First-principles data

- Y5ScGa2O2 in Amm2: GGA-PBEsol density of states within about 0.4 eV of the Fermi energy 0.721 states/eV per atom, modulus of rigidity (Hill average) 52.80 GPa, aggregate Young's modulus Y (VRH) 131.8 GPa, maximum zone-centre phonon frequency ω$_{max}$ of the modelled cell 356.2 cm^-1, excess enthalpy over a mechanical mixture of Cmcm Y$_3$GaO and Cmcm Sc$_3$GaO 9.116 meV per atom, Poisson's ratio ν$_H$ in the Hill approximation 0.248